Calculated properties

Within ωB97M-V//r²SCAN+rVV10, the reaction Mo(NtBu)2(NMe2)* + H2 → MoH(NtBu)(NHtBu)(NMe2)* on methylated amorphous SiO2 (a model of SiOCH), with 2.8 Si-CH3 and 1.4 OH per nm², carrying the product of O-H* + Mo(NtBu)2(NMe2)2 → O-Mo(NtBu)2(NMe2)* + HNMe2 (1.45 nm² cell) (remark: not checked against measurements; one patch of a glass that a learned potential made; the reference surface relaxed to a lower form; the slab may have a lower form) is found to have an activation barrier (from the adsorbed state) of 1.70 eV, a transition-state energy (relative to the separated reactants) of 1.61 eV and a reaction energy (from the separated reactants to the adsorbed products) of -0.22 eV.
The etch step (*Si)2(*SiF)SiF + HF(g) → (*Si)(*SiF)SiF2 + *SiH (HF breaking the Si-Si back bond; doped with As; As in place of a subsurface Si, two bonds from the site) on Si(100)-(2×1), with one F on each dimer atom (1.18 nm² cell) was studied in HSE06-D3(BJ)//r²SCAN+rVV10 (remark: r2SCAN+rVV10 missed its lab check on barriers; a state is metallic, and so sensitive to the k-mesh; for very heavy doping, and the dopant's effect is uncertain by about 0.1 eV; its electronic state is in doubt), where its activation barrier (from the adsorbed state) equals 1.76 eV, its transition-state energy (relative to the separated reactants) equals 1.42 eV and its reverse barrier equals 1.93 eV.